Computed values

We ran LC-ωPBE-D3(BJ)/SMD//B3LYP-D4 on the aqueous oxidation of the Si-Ge bond of Si(OH)F2-GeH3 (a cluster model of SiGe) by H2O2 (3 further explicit waters, etchant at 1 mol/L, multistep oxidation) (remark: this method missed its lab check; in ωB97M-V/SMD it lies below a neighboring minimum, so is no barrier from that side) and found that its ΔG‡(TS1) vs. separated reactants (Si–O formation + H transfer, 25 °C) is 46.3 kJ/mol.

We ran PW6B95-D3(BJ)//ωB97X-D3(BJ) on gaseous Ir(C2H5)Cl3I (remark: strong spin-orbit coupling is left out) and found that its ΔEST (triplet minus singlet) is 12.0 kJ/mol.

We ran PBEsol + non-self-consistent spin-orbit coupling on rescaled r2SCAN geometries on a freestanding 3-nm-thick (10-10)-oriented thin film of Al3Pd2 [P-3m1] (25 atomic planes, both outermost planes Al, [1-210] transport at 300 K) (remark: not checked against measurements) and found that its ballistic Landauer conductance per width is 18.5 G₀/nm, its ballistic Landauer conductance per cross-sectional area G/A is 0.479 ×10¹⁵ S/m², its ballistic conductance per unit area normalised by its bulk value is 0.862 and its conductivity relative to bulk at the same constant relaxation time is 0.726.

We ran hybrid DFT (HSE06) on N substituting for O, with H added, near the a-SiO2/a-InGaZnO4 interface (1.1 angstroms inside the InGaZnO4 (amorphous) from interface 2) (remark: one site in one model; includes a wider rearrangement of the stack; an unsure charge correction; the passivant doesn't stay bonded at the defect; not checked against measurements) and found that its binding energy (positive if bound) relative to interstitial H 6.0 Å into the amorphous InGaZnO4, Fermi level at the VBM of amorphous InGaZnO4 is -1.00 eV and its energy to release H to an interstitial site 6.0 Å into amorphous InGaZnO4, Fermi level at mid-gap of amorphous InGaZnO4 is -1.00 eV.

We ran rev-vdW-DF2 on an ordered monolayer of the alcohol C18H38O (R-OH → RO* + ½ H2, R = octadecyl) on bare Cu(100) (5.26 molecules per nm², 2 per cell) and found that its total number of gauche linkages in the tails is 0 per cell, its average number of bonds formed with the substrate is 3 per molecule and its average O–Cu bond length (molecule–surface) is 2.11 Å.

We ran DFT (r2SCAN) on a W_Mg center in Al2MgO4 spinel [Fd-3m] and found that its shortest W–O bond length, q = 0 is 1.94 Å, its displacement of W from the lattice site in charge state 0 is 0.33 Å, its shortest W–O bond length, q = -2 is 2.00 Å and its displacement of W from the lattice site in charge state -2 is 0.52 Å.

When HI on Me-amd-precovered Ru(0001) (3.1 Me-amd/nm²) (1.59 nm² cell, Me-amd: N,N'-dimethylacetamidinate) is calculated with r2SCAN+rVV10//rev-vdW-DF2 (remark: the same calculation in rev-vdW-DF2 missed its lab check on clean surfaces), the adsorption energy ΔE_ads (exothermic negative) is -0.36 eV.

When an O atom (bonded to 1 Ga at 1.97 Å and 2 Hf at 2.09 to 2.16 Å; 2.5 Å from the defect's centre; 0.6 Å into the amorphous HfO2 from the interface) at an O vacancy (charge 0; 0.5 Å into the amorphous In3GaZn2O8 from the interface) in a stack of amorphous HfO2 on an amorphous In3GaZn2O8 substrate is calculated with HSE06 ΔSCF (remark: atoms' shifts narrowly missed their lab check; one small model of the interface), the ΔEB(O 1s) referenced to the average line position inside the a-HfO2 layer without the defect is 0.00 eV.

When an O atom (neighbours Ga at 1.92 Å (which has 5 O), Zn at 1.98 Å (5 O), In at 2.08 Å (6 O)) in amorphous InGaZnO4 (cooled at 270 K/ps) (defect-free, quenched sample 8, 1 eV broadening, energy scale calibrated to ZnO's measured peak) is calculated with r2SCAN with a full core hole (remark: such values missed their lab check; a learned potential made the glass), the rising-edge energy at 0.25 Mb in the O K-edge absorption spectrum is 531.73 eV, the spectral centroid Ec of the oxygen K-edge absorption in the range 528 to 548 eV is 538.44 eV, the location of the 1st of 4 maxima in the O K-edge absorption cross-section is 533.2 eV, the O K-edge XAS peak position (peak 2 of 4) is 537.3 eV, the hν at O K-edge XAS peak 3 of 4 is 538.9 eV and the energy of the 4th of 4 peaks in the oxygen K-edge X-ray absorption spectrum is 540.9 eV.

When a near-interface In dangling bond back-bonded to two As and two O atoms at Al2O3 on In-terminated InAs(001) (1.0 Å into the InAs from interface 1, the upper cation-terminated (001) face of InAs against Al2O3, total charge 0, reaction: In-H → bare In + H in a nearby bond) is calculated with HSE06 + transition-state theory with a kT/h prefactor (remark: one path at one site in one model; the bonds that change differ from those named; an end point may not be fully relaxed; more than one step, with one saddle converged; the path dips below its start; HSE06 and r2SCAN have different tops; not checked against measurements), the lg(kf/s⁻¹), ZPE-corrected, at 125 °C is 1.1 and the lg(kf/s⁻¹), ZPE-corrected, at 400 °C is 6.2.

When the ligand transfer F* + HCOOH → HCOO* + HF, which hands HCOO to a top Al atom (originally bonded to 4 F and 2 O) on a-AlOF (in-plane supercell area: 1.39 nm2) is calculated with transition-state theory on rev-vdW-DF2//r2SCAN+rVV10 (remark: r2SCAN+rVV10 missed its lab check on barriers; a higher saddle may lie on the way; one site of one small amorphous model; other bonds change too; the barrier may be largely the molecule's release from another site; the products lie above the transition state; the starting site has a lower form), the log10 of the rate constant (s⁻¹) from the adsorbed state at 150 °C is -14.0, the log10 of the rate constant (s⁻¹) from the adsorbed state at 250 °C is -8.9 and the log10 of the rate constant (s⁻¹) from the adsorbed state at 350 °C is -5.4.

We ran DFT (PBEsol) on the band of the bend of CH bonded to two C and Hf (mixed with the C-C stretch of CH bonded to two C and Hf; the highest in wavenumber of 6 such; 4 modes per cell) at the reacting site after the step O-H* + HfCp2Me2 → O-Hf(C5H5)2Me* + CH4 on SiO2(101) (α-cristobalite, 4.9 single silanols/nm²) (slab model with a cell area of 1.6 nm²) (remark: not checked against measurements; the product may have lower forms; rough, from few k-points) and found that its IR intensity per cell summed over both in-plane directions is 11 km/mol.

When the loss of one Br atom from adsorbed SiBr(CH3)2 to the W(110) surface, leaving Si(CH3)2* and Br* is calculated with optB88-vdW//rev-vdW-DF2 (remark: not checked against measurements), the ΔEr (each adsorbed species calculated separately) is -2.88 eV.

We ran DFT (r2SCAN) on an In atom (bonded to 6 O; 3.27 Å from the defect) at an O vacancy (charge 0; the missing O was bonded to 4 Zn; nearest metals Zn at 1.5 Å, Zn at 1.6 Å, Zn at 1.7 Å, Zn at 2.9 Å and Zn at 3.2 Å) in amorphous In-Ga-Zn oxide (In:Ga:Zn = 5:1:6) (remark: not checked against measurements; a learned potential made the glass; with the core hole its sign may differ) and found that its initial-state chemical shift of the In 1s binding energy from its mean in the defect-free film is 0.51 eV and its In 1s binding energy shift in the initial-state approximation, relative to the same atom without the defect is 0.07 eV.

When Al(CH3)3 adsorbed on Mo(110) precovered with 14.3 Al per nm² (1.12 nm² cell) is calculated with optB88-vdW//rev-vdW-DF2 (remark: the same calculation in rev-vdW-DF2 missed its lab check on clean surfaces; an adsorbed state may be short-lived), the adsorption energy ΔE_ads (exothermic negative) is -0.69 eV and the change in E_ads with respect to the pristine surface (positive = less strongly bound) is 1.08 eV.

When one impact of a neutral 35 eV Ar atom on dimerized Si(100) (2×1) with a single Br chemisorbed on every dimer atom (normal incidence, aimed 0.1 Å from the highest atom (Br), path passing 0.10 Å from Br 2.1 Å above the top and 0.70 Å from Si at the top, slab at 0 K, at peak force on the projectile) is calculated with r2SCAN molecular dynamics (remark: one trajectory, not a mean), the force on the bombarding species is 77.1 eV/Å, the separation between the projectile and its nearest Br neighbour is 1.46 Å, the projectile depth below the topmost host atom (negative if above) is -3.39 Å and the projectile's kinetic energy is 1.80 eV.

We ran DFT (r2SCAN) on a Co_Al center in sapphire (Al2O3) (spin magnetic moments of 2 and 3 μB in charge states 0 and -1, respectively, metastable in charge state 0) (remark: a lower electronic state was found; such values missed their lab check) and found that its emission bandwidth at 0 K for electron capture by a center of charge 0 is 0.73 eV and its free-to-bound emission linewidth at 0 K (hole capture in charge state -1) is 0.66 eV.

When the product complex of the gas-phase ligand exchange NiCl2 + Al(C2H5)3 → Ni(C2H5)Cl + Al(C2H5)2Cl (triplet) is calculated with ωB97X-D3(BJ), the S_rel (298 K, 1 bar, separated reactants as zero) is -151.8 J/(mol K), the Cl–Al bond length (additional bond between the reactants) is 2.30 Å, the MBO(Cl–Al) for the additional bond between reactants 1 and 2 is 0.60, the net Hirshfeld charge on the first reactant moiety is 0.06 e and the spin density summed over the first reactant's atoms is 1.72.

When an O atom (bonded to 1 In and 3 Zn at 1.96 to 2.10 Å) in amorphous In-Ga-Zn oxide (In:Ga:Zn = 2:1:2) (defect-free, quenched sample 6) is calculated with HSE06 on r2SCAN geometries (remark: such values missed their lab check; a learned potential made the glass), the nuclear quadrupole coupling constant C_Q of ¹⁷O is 2.74 MHz.

We ran RPBE//r2SCAN+rVV10 on the reaction GeCl4(g) + H* → GeCl3* + HCl(g) (exchange with a surface group; the two bonds swap partners) at a surface Ge atom on H-passivated Ge(110) (1.36 nm² simulation cell) (remark: not checked against measurements) and found that its forward reaction barrier from the adsorbed state is 2.42 eV, its ΔETS with reactants at infinite separation as reference is 2.60 eV, its reverse barrier from the adsorbed products is 2.35 eV and its overall activation energy, largest rise from any state to a later one, with desorption included is 2.60 eV.

We ran optB88-vdW//rev-vdW-DF2 on Ni(dmap) adsorbed on Ni/Si-terminated NiSi(111) precovered with 10.4 O per nm² (1.54 nm² cell, dmap: 1-dimethylamino-2-propoxide) (remark: the same calculation in rev-vdW-DF2 missed its lab check on clean surfaces; the surface itself rearranges; the layer rearranges into a lower form than its reference; the layer has a lower arrangement that the search missed; may include a further rebuilding of the surface; the clean surface's cell may differ in width; it binds differently on the clean surface) and found that its change in E_ads with respect to the pristine surface (positive = less strongly bound) is -0.03 eV.

When the band of the bend of CH bonded to two C and Co (mixed with the C-C stretch of CH bonded to two C and Co; the 3rd highest in wavenumber of 6 such; 2 modes per cell) at the reacting site after the step CoCp(CO)2 → Co(C5H5)(CO)* + CO* on clean (111) surface of iridium (slab model with a cell area of 1.0 nm²) is calculated with r2SCAN+rVV10 (remark: not checked against measurements; the product may have lower forms), the per-cell infrared absorption intensity for light polarized normal to the surface is 0.6 km/mol.

When the second transition state for cleavage of the In–As bond in the InAs cluster model In(OH)2(H2O)-AsH2 by OH⁻ in water (6 further explicit waters, etchant at 1 mol/L, hydrolysis; at this point: H transfer) is calculated with B3LYP-D4/C-PCM, the In-As bond distance (bond to the leaving group) is 4.301 Å and the magnitude of the imaginary frequency ν‡ is 1252 cm-1.

We ran DFT (r2SCAN) on an excess Mo atom in non-crystalline ZrO2 (q = +2, EF = Eg/2 above the VBM, average of the lowest-energy sites of all cells) (remark: not checked against measurements; a learned potential made the glass; charge or spin leaves the guest in some cells) and found that its formation energy in the Mo-rich limit (bulk Mo reference) is 0.61 eV and its solution energy relative to a free Mo atom is -5.00 eV.

When a W_Zr center in m-ZrO2 (charge 0, spin 1, about C1 symmetry, nucleus: Zr with 7 O at 2.06 to 2.26 Å, 3.45 Å from the atom with the most spin) is calculated with r2SCAN on HSE06 geometries (remark: not checked against measurements), the quadrupolar coupling constant of ⁹¹Zr is -22.6 MHz.

We ran r2SCAN+rVV10 on the reaction N-H* + ZrCl4 → N-ZrCl3* + HCl (first ligand exchange) on TiN(111) where the next N layer is entirely NH (0.93 nm² simulation cell) and found that its ΔZPE‡ (transition state minus adsorbed state) is -0.14 eV, its difference in zero-point energy between the transition state and the separated reactants is -0.11 eV, its ZPE correction to the adsorption energy of the unreacted adsorbed state is 0.03 eV and its zero-point vibrational energy (ZPVE) correction to the reaction energy between separated reactants and separated products is -0.11 eV.

We ran DFT (r2SCAN) on an O atom (bonded to 1 In and 2 Ga; 2.73 Å from the defect) at an O vacancy holding one H (charge +1; as H on metal; the missing O was bonded to 1 In and 2 Ga; nearest metals Ga at 1.9 Å, Ga at 2.5 Å, In at 2.6 Å, In at 2.9 Å and Ga at 3.6 Å) in amorphous In-Ga-O with In:Ga = 2:1 (remark: such values missed their lab check; a learned potential made the glass) and found that its nuclear quadrupole coupling constant C_Q of ¹⁷O is 5.49 MHz and its ηQ is 0.16.

When polar orthorhombic (Pca21) ZrO2 with Mg on 3.12% of the cation sites, compensating vacancies on 1.56% of the O sites and uncompensated vacancies on 3.12% of the O sites (stress-free, one quasi-random Zr31MgO61 cell, uniform polarization reversal with the polar and spacer layers swapping roles) is calculated with DFT (PBEsol) (remark: not checked against measurements), the energy barrier to polarisation reversal, ΔEb is 37.5 meV per formula unit, the energy difference between the reversed and initial states at fixed dopant positions is 28.5 meV per formula unit and the spontaneous polarisation along c, taken as half the switched charge is 48.1 μC/cm².

We ran rev-vdW-DF2 on RhCl adsorbed on a MnP-type RhSi(011) slab (axes b < a < c), Si-terminated and precovered with 7.6 Cl per nm² (periodic surface cell of 1.58 square nanometres) (remark: this method missed its lab check on clean surfaces; the surface itself rearranges; the layer rearranges into a higher form than its reference, and a lower one may exist) and found that its formation energy with Rh(s), HCl(g) and H2(g) as reference states is 0.22 eV.

We ran DFT (PBEsol) on diffusion of the pair of substitutional P and a vacancy on Si sites in bulk tetragonal MoSi2 (remark: the same calculation in r2SCAN missed its lab check) and found that its E_mig is 0.82 eV.

When diamond (Fd-3m) with In on 1.56% of the C sites (2.8×10²¹ cm⁻³) (periodic array of neutral dopants, at the undoped r2SCAN lattice, no spin-orbit coupling) is calculated with DFT (r2SCAN) (remark: not checked against measurements; one dopant per cell can't show mixed charge states), the host-band free-carrier density normalised to the dopant density is 0.00.

We ran LAK on r2SCAN geometries on a Zn atom (with a share of the trapped electrons; neighbours O at 1.87, 2.13 and 2.18 Å; nearest metal Ga at 2.48 Å; 1.41 Å from the defect) at an O vacancy (charge 0; the missing O was bonded to 1 Ga and 2 Zn; nearest metals Zn at 1.4 Å, Ga at 1.7 Å, Zn at 1.9 Å, Ga at 3.1 Å and Ga at 3.4 Å) in amorphous Ga-Zn-O with Ga:Zn = 1:1 (remark: such values missed their lab check; a learned potential made the glass) and found that its ⁶⁷Zn quadrupolar coupling constant C_Q is -27.7 MHz and its ηQ is 0.63.